{"formula": "SiOCH model surface of methylated a-SiO₂ (2.8 Si-CH₃/nm², 1.4 OH/nm²)", "case": "reaction O-H* + Hf(MeCp)2Me2 → O-Hf(MeCp)2Me* + CH4 (Hf(MeCp)2Me2 = dimethylbis(methylcyclopentadienyl)hafnium), 1.45 nm² cell, gas at 10 Pa", "xc": "transition-state theory on r2SCAN+rVV10", "remark": "this method missed its lab check on sticking probabilities; one patch of a glass that a learned potential made; the slab may have a lower form", "Arrhenius activation energy referenced to the adsorbed state at 250 °C [eV]": 0.36, "log10(ν / s⁻¹) of the reaction out of the adsorbed state at 250 °C": 11.2, "log k (base 10, k in s⁻¹) for the surface reaction from the adsorbed state at 250 °C": 7.8, "log10(k_rev/s⁻¹) at 250 °C": -12.3, "log10 of the reaction probability at 250 °C": -3.2}